CuSrF<sub>4</sub> (#36); HSE06; magnitude of the largest Cu magnetic moment within atomic spheres: 0.82 μ_B
Al<sub>6</sub>VTi (#123); r²SCAN; mean Bader effective charge Q<sub>B</sub> of Ti: 0.88 e; mean Bader effective charge Q<sub>B</sub> of V: 0.04 e; mean Bader effective charge Q<sub>B</sub> of Al: -0.15 e
Ba3Pd4Sb4 (Pmmm); r2SCAN+rVV10; average Bader volume of Ba: 26.7 Å^3; average Bader volume of Pd: 24.8 Å^3; average Bader volume of Sb: 29.6 Å^3
Ir<sub>11</sub>Mg<sub>6</sub>B<sub>5</sub> (#25); r²SCAN; electronic DOS at the Fermi energy: 0.25 per eV per atom
In<sub>2</sub>SbTe (#123); r2SCAN+rVV10; electronic DOS at the Fermi energy: 0.30 per eV per atom
TmHo<sub>2</sub>Rb<sub>3</sub>O<sub>6</sub> (#12); r²SCAN; electron m* (∥ a): 0.54 mₑ; electron effective mass along [010]: 0.54 mₑ; out-of-plane (⊥ ab) electron effective mass m*: 0.65 mₑ
SnPb<sub>2</sub>CaSe<sub>4</sub> (#10); r2SCAN+rVV10; mean Bader effective charge Q<sub>B</sub> of Ca: 1.49 e; mean Bader effective charge Q<sub>B</sub> of Pb: 0.95 e; mean Bader effective charge Q<sub>B</sub> of Sn: 0.95 e; mean Bader effective charge Q<sub>B</sub> of Se: -1.08 e
YRhPdSi2 (I-4m2); r²SCAN; imaginary dielectric function ε<sub>2</sub> (interband only) at 3 eV: 7.9; imaginary dielectric function ε<sub>2</sub> (interband only) at 5 eV: 6.6
SnAl<sub>3</sub>IrY<sub>3</sub>Si (#174); r²SCAN; average Bader volume of Y: 15.8 Å^3; average Bader volume of Ir: 38.0 Å^3; average Bader volume of Al: 11.1 Å^3; average Bader volume of Sn: 35.0 Å^3; average Bader volume of Si: 30.8 Å^3
NbCoNiGa (F-43m); r2SCAN+SOC; orbital magnetic moment of cobalt with spins along [1 −1 1]: 0.046 μ_B; orbital magnetic moment of nickel with spins along [1 −1 1]: 0.009 μ_B; orbital magnetic moment of cobalt with spins along [110]: 0.051 μ_B; orbital magnetic moment of nickel with spins along [110]: 0.005 μ_B
ScRh4ZnIn2 (P4/mmm); r²SCAN; shortest Rh–In bond length: 2.70 angstrom; shortest Rh–Zn bond length: 2.70 angstrom; shortest Sc–Rh bond length: 2.76 angstrom
CoAc<sub>2</sub>CeO<sub>6</sub> (#14); HSE06; magnitude of the largest Co magnetic moment within atomic spheres: 2.65 μ_B